Calculated properties

r2SCAN+rVV10 predicts that BiAlPb2O6 in Fm-3m, no. 225 has a formation energy from the elements of -1.70 eV atom⁻¹.